Calculated properties

When NaCaNi2Ti8N12 (Pmma) is calculated with DFT-r2SCAN, the volume is 10.7 Å³ per atom.

When ScZr3N5 (P-1) is calculated with DFT-r2SCAN, the E_f is -1.85 eV/atom.

When Cs2NiO3 (Cmcm) is calculated with DFT-r2SCAN, the largest local moment is 1.79 μ_B, the volume magnetization μ_0M is 0.00 T and the energy gain of the FM state over the most stable alternative spin configuration is -416 meV per magnetic atom.

We ran r2SCAN+rVV10 on Fe4SnSe3S2 (P1) and found that its total magnetic moment per atom is 0.00 Bohr magnetons per atom.

We ran DFT-r2SCAN on Ca9La3Ni3Ti5TaN18 (Fmm2) and found that its theoretical band gap is 0.00 eV.

When Ba8Mn3Os4WO24 (R-3m) is calculated with r2SCAN+U, the elastic shear modulus is 74 GPa and the Young's modulus E is 190 GPa.

We ran DFT-r2SCAN on RbBaNiIrO6 (R-3m) and found that its bulk modulus is 99 GPa.

We ran r2SCAN+DMFT at 600 K with a fixed double counting, paramagnetic on Ti3VRu8Ge3Si (Pm-3m) (double counting: fixed, bands: r2scan, kelvin: 600) and found that its DMFT gap in the paramagnetic phase is 0.0 eV, its DMFT long-time local moment along one axis in the paramagnetic state, maximum over sites is 1.05 μ_B and its largest DMFT instantaneous local moment m_inst along the spin quantisation axis is 1.98 μ_B.

When Cu3Ga2Sb3 (P3) is calculated with r2SCAN+rVV10, the E_f is 0.15 eV/atom.

We ran r2SCAN+rVV10 on FeS (Pnma) and found that its largest local moment is 3.10 μ_B, its volume magnetization μ_0M is 0.00 T, its absolute value of the spin polarization at E_F is 0.00 % and its energy gain of the FM state over the most stable alternative spin configuration is -203.9 meV per magnetic atom. When FeS (hexagonal) is measured, the ordered moment is 4 μB (for Fe, neutron diffraction).

When CoPd7Si4 (P-62m) (double counting: fixed, bands: pbesol, kelvin: 600) is calculated with PBEsol+DMFT at 600 K with a fixed double counting, paramagnetic, the DMFT gap in the paramagnetic phase is 0.0 eV, the DMFT mass renormalization is 2.27, the Sommerfeld coefficient γ per formula unit from DMFT is 37.4 mJ/(mol K²), the DMFT long-time local moment along one axis in the paramagnetic state, maximum over sites is 0.99 μ_B and the largest DMFT instantaneous local moment m_inst along the spin quantisation axis is 1.59 μ_B.

We ran r2SCAN+rVV10 on CaSc2SiSe6 (P-1) and found that its total magnetic moment per atom is 0.00 Bohr magnetons per atom.

We ran DFT-r2SCAN on Co7H (R-3m) and found that its volume is 9.7 Å³ per atom.

When Cs4BiCu6SbF22 (Cm) is calculated with r2SCAN+U, the spin-spiral energy gain over the lowest collinear state is 1.5 meV per magnetic atom and the deviation from collinearity of the nearest mutually rotated spins in the spin spiral is 76 deg.

When W2CuSn (P4/nmm) is calculated with DFT-r2SCAN, the volume is 17.1 Å³ per atom.

When CuSb (P4/nmm) (nonmagnetic calculation) is calculated with r2SCAN+rVV10, the volume is 21.3 Å³ per atom.

When NiScSbO5 (P3c1) is calculated with r2SCAN+U (remark: the magnetic order is undecided), the largest local moment is 1.69 μ_B, the volume magnetization μ_0M is 0.00 T and the energy gain of the FM state over the most stable alternative spin configuration is -7.5 meV per magnetic atom.

We ran r2SCANh on CuOsO3 (I4122) and found that its volume is 12.6 Å³ per atom.

When CoFe3V2O10 (P1) is calculated with r2SCAN+U, the elastic shear modulus is 61 GPa and the Young's modulus E is 162 GPa.

When Ta4SnAs5 (P1) is calculated with r2SCAN+rVV10, the calculated density is 10.82 g/cc, the formation energy ΔE_cp relative to the most competing phases is 40 meV atom⁻¹, the cohesive energy is 5.74 eV/atom and the Fermi-level density of states is 0.18 per eV per atom.

We ran r2SCAN+U on Ti7Tc3O20 (I41md) and found that its bulk modulus is 238 GPa.

We ran DFT-r2SCAN on MoCrP2 (P-6m2) (nonmagnetic calculation) and found that its volume is 13.3 Å³ per atom.

We ran DFT-r2SCAN on MoNi2Cu (Pmmn) and found that its E_f is -0.03 eV/atom.

When Hf2Zr2CN3 (R-3m) is calculated with the RPA on formation and cohesion (on r2SCAN's orbitals), the cohesive energy E_coh from ACFDT-RPA is 7.41 eV/atom.